First-principles data

formula	case	functional	remark	surface-normal component of the infrared intensity per cell [km/mol]
α-cristobalite SiO2(101) slab bearing 4.9 single silanols (≡Si-OH) per square nanometer of surface	band of the O-H stretch of OH bonded to Hf (the 2nd highest in wavenumber of 3 such; one mode per cell) at the reacting site before the step Hf-O-H* + SiH(NMe2)3 → Hf-O-SiH(NMe2)2* + HNMe2 (earlier: HfCl4 binds at O-H and loses Cl as HCl, then H2O replaces the grafted group's Cl with OH, releasing HCl (three times)), A_cell = 1.6 nm²	DFT-PBEsol	not checked against measurements	0.8